Calculated properties

We ran PBEsol on r2SCAN+rVV10 geometries on a shorted capacitor of polar (Pca21) HfO2 (001) between Mo(110) electrodes (8 cation planes thick, bcc Mo strained to fit the film, abrupt single-domain model, polarization counted from cubic fluorite, with 1/2 N added for each outermost cation at its top interface, polarized away from the top interface) (remark: not checked against measurements; includes any change in the interface's reconstruction) and found that its uncorrected reaction energy for N uptake by the stoichiometric interface from N2 at 0 K is -1.95 eV per N added.

When a shorted capacitor of polar (Pca21) ZrO2 (001) between Ti-ended TiN(111) electrodes (8 cation planes thick, rock-salt TiN strained to fit the film, abrupt single-domain model, polarization counted from cubic fluorite, with 1/2 N added for each outermost cation at its top interface, polarized toward the top interface) is calculated with r2SCAN+rVV10 (remark: not checked against measurements; includes any change in the interface's reconstruction), the uncorrected reaction energy for N uptake by the stoichiometric interface from N2 at 0 K is -4.14 eV per N added.